Computed values

Formula; Space group; Functional; Shear modulus G [GPa]; Young modulus [GPa]
CuFeSe2; P1; r²SCAN+rVV10; 19; 54
Mn3Pd; R-3m; r²SCAN; 55; 141
Ti4Mn3Fe; Im-3m; r²SCAN; 52; 122
Sb2B3N3TeI; P321; r²SCAN+rVV10; 29; 73
Cu11O8(AsO4)2; P-1; r²SCAN; 36; 99
BiRhO3; R3c; r²SCAN; 58; 155
Zr4Ta17Mn16; I4/mmm; r²SCAN; 94; 240
SrZnSn; P6_3/mmc; r²SCAN; 34; 80
Ba4Sc3O10; I4/mmm; r²SCAN; 47; 124
Mg3V2O5; Immm; r²SCAN+U; 123; 298
Zr3I4Br2; P31m; r²SCAN; 9; 22
K3Cu2F9; R-3c; r²SCAN; 13; 33
Ca4P2Te; I-42d; r²SCAN+rVV10; 30; 74
InGaBiSb; R3m; r²SCAN+rVV10; 22; 57
Zr4PtB6; Cmmm; r²SCAN; 170.3; 408
Sr10Ni5O19; Immm; r²SCAN; 68; 171
RbIn3; P4/mmm; r²SCAN; 8; 20.9
MgHfPt2Sb2; I-42d; r²SCAN+rVV10; 58; 151
Be2SiON2; Cmc2_1; r²SCAN; 177; 423
AuAl; P21/m; PBEsol; 40; 107
hexagonal Mg3BN3; -; r²SCAN; 41; 110
Ca3CuOsO6; R-3c; r²SCAN+U; 50; 131
YFeAlSi2; P3m1; r²SCAN; 44; 113
Na2AgSiO4; C2/c; r²SCAN; 29; 77